Formula; Theory; Remark; Work of separation W_sep [J m-2]; Metal–substrate work of adhesion W_a (not exceeding 2σ_metal) [J m-2]; Young–Dupré contact angle [deg]
Fe(110)/KCl(110) (rock salt type); r2SCAN+rVV10; this method failed a lab check: a work of adhesion's change between two substrates; 0.60; 0.60; 142